- SrAuP(100) surface (I41md), 4.3 Å thick layer: DFT (PBEsol) E_vac − E_CBM 1.8 eV
- HfSeH2 (R-3m), two-dimensional structure, 1 layer thick: HSE06+D3 E_vac − E_CBM 4.5 eV